Simulation summary

Q: What does r²SCAN give for CdHg2Am (Fm-3m, No. 225)?
A: The sizes of spin moments (with spin-orbit coupling, Am) is 6.30 μB.

Task: estimate the r²SCAN result for SnRuFeZr (F-43m, No. 216).
Answer: sizes of spin moments (with spin-orbit coupling, Fe) 2.49 μB and sizes of spin moments (with spin-orbit coupling, Ru) 0.23 μB

Task: estimate the r²SCAN+U result for Cs3WF7 (P4/mbm).
Answer: sizes of spin moments (with spin-orbit coupling, W) 0.89 μB and net spin moment (with spin-orbit coupling) 1.94 μB per formula unit

Task: estimate the r²SCAN+rVV10 result for PaRb2I4Cl2 (C2/m, No. 12).
Answer: sizes of spin moments (with spin-orbit coupling, Pa) 0.86 μB and net spin moment (with spin-orbit coupling) 0.94 μB per formula unit